First-principles data

* GaIn3P4 [P3m1], +1% uniaxial strain along [1-100]: r2SCAN meta-GGA atomic volume 24.5 Å3/atom